DFT results

| Formula | Symmetry | Case | Method | Remark | Result | experiment |
|---|---|---|---|---|---|---|
| rubidium yttrium cadmium arsenide (RbYCdAs2) | #36 | - | PET-OMat-S (machine-learned potential) | - | G_H 22.00 GPa; isotropic Young's modulus in the Voigt–Reuss–Hill (VRH) scheme 55.46 GPa | - |
| strontium zinc antimonide (SrZn2Sb2) | #164 | substitutional Ge on the Sb site, sublattice concentration 1/12 | GGA-PBEsol | - | substitutional energy 0.57 eV | - |
| TaNbO5 | Pmc21 | Cl substituting for O (next to 1 Nb and 2 Ta), 1 in 20 | GGA-PBEsol | - | substitutional energy 2.87 eV | - |
| SnSSe | #12 | ultrathin sheet, layer count 2 | r2SCAN+D3(BJ) | - | ionization potential (IP) 6.48 eV | - |
| Si3GeO8 | #5 | - | GGA-PBE | - | E_f -2.50 eV per atom | - |
| AlB4As5 | #160 | (11-20) slab, 5.3 Å thick film | GGA-PBEsol | - | surface energy γ 1.18 J/m^2 | - |
| Si7C | #2 | substitutional B on the C site, sublattice concentration 1/4 | r²SCAN | - | near-Fermi-level density of states (DOS, window half-width ≈ 0.4 eV) 0.097 states/eV per atom | - |
| zirconium titanium oxide (ZrTi3O8) | #6 | neutral interstitial O, simulation box of 24 atoms | GGA-PBEsol | - | calculated maximum gap around the Fermi energy 2.765 eV; calculated E_gap (HOMO-LUMO) 2.765 eV | - |
| Ti4O5 | I4/m | - | GGA-PBE | - | near-Fermi-level density of states (DOS, window half-width ≈ 0.2 eV) 0.447 states/eV per atom | - |
| SiSn | Pmm2 | (100) surface, 10.7 Å film, hydrogen-capped | r²SCAN | - | EA 3.56 eV | - |
| ruthenium boride (Ru2B3) | #194 | (10-10) slab, 7.5 Å thick film | GGA-PBEsol | - | average nearest-neighbor distance 1.992 Å; film thickness (nucleus to nucleus) 5.651 Å; closest atom–atom distance 1.752 Å | - |
| SnGe5S3Se3 | - | ultrathin sheet | rev-vdW-DF2 | doubtful | ionization potential (IP) 4.66 eV | - |
| titanium palladium silicide (TiPdSi2) | #11 | (010) slab, 3.5 Å thick film | PW91 | doubtful: it includes the strain energy of another functional's geometry | surface energy γ 1.38 J/m^2 | - |
| titanium nickel germanide (TiNiGe2) | #31 | (100) slab, 5.8 Å thick film | MACE-MPA-0 (machine-learned potential) | - | surface energy γ 1.21 J/m^2 | - |
| Al4P3As | #160 | substitutional In on the Al site (site 3 of 4), sublattice concentration 1/16 | r²SCAN | - | calculated maximum gap around the Fermi energy 1.718 eV; calculated E_gap (HOMO-LUMO) 1.718 eV | - |
| MgZn4SSe4 | #160 | (11-20) slab, 8.0 Å thick film | PET-OMat-S+D3(BJ) (machine-learned potential) | - | surface energy γ 0.55 J/m^2 | - |
| HfZrSi2O8 | #119 | neutral vacant Si site (site 1 of 2), simulation box of 36 atoms | GGA-PBE | - | calculated maximum gap around the Fermi energy 3.621 eV; calculated E_gap (HOMO-LUMO) 0.000 eV | - |
| zirconium tin platinum sulfide (Zr2SnPtS8) | #12 | - | optB88-vdW | - | mean atomic volume 22.1 Å^3/atom | - |
| Ge7Si3 | #8 | substitutional As on the Si site (site 2 of 3), sublattice concentration 1/9 | PET-OMat-S (machine-learned potential) | - | substitutional energy 0.24 eV | - |
| cesium rubidium iodide (CsRbI2) | - | (11-20) slab, ≈11-Å-thick layer, film plane {110} in the underlying cubic frame, outermost Rb exchanged for K | revPBE+D3(BJ) | - | ionization potential (IP) 5.18 eV | - |
| IrNi3Ge2Si2 | #6 | - | GGA-PBE | - | density ρ 8.681 g/cm³; average nearest-neighbor distance 2.355 Å; length of lattice vector a 5.345 Å; b 3.439 Å; unit cell dimension c 11.86 Å; angle between the a and c axes of the conventional cell 90.09 degrees | - |
| CsCl-type LaZn | Pm-3m | - | PBE+D4 | - | calculated E_g 0.00 eV | band gap 0 eV (B2, a metal, no gap) |
| CdO | Fm-3m | - | LAK | - | calculated E_g 0.24 eV | band gap 0.84 eV (rocksalt, 300 K, indirect) |
| bismuth selenide (Bi3Se4) | #166 | - | PBE+D3(BJ) | - | near-Fermi-level density of states (DOS, window half-width ≈ 0.2 eV) 0.396 states/eV per atom | - |